Computed values

Calculations on a reconstructed, initially bare β-Ga2O3(010) surface with 5.1 HBr/nm² adsorbed (1.37 nm² cell) with r²SCAN+rVV10 (remark: a rebuilt layer, which a real surface needn't reach; from a provisional projection) yield a mean ICOHP of the intact O–Ga back bonds before modification, for surface O bonded to 1 H of the added atoms of -5.88 eV and a ⟨ICOHP⟩ of intact O–Ga backbonds, after modification, surface O with 1 added H of -5.45 eV.

With r²SCAN+rVV10, we obtain for GaN(0001), with OH on three in four of the top Ga atoms and H2O on the rest, after adsorbing 5.7 HF per nm² (1.05 nm² cell) (remark: a rebuilt layer, which a real surface needn't reach; from a provisional projection; the polar slab has an unscreened field; the starting surface has a lower form) an average ICOHP of uncleaved nitrogen–gallium back bonds before the surface is modified (raised surface N with 1 added H attached) of -5.72 eV and an average ICOHP of the intact N–Ga back bonds after modification for a lifted surface N atom bonded to 1 added H of -5.48 eV.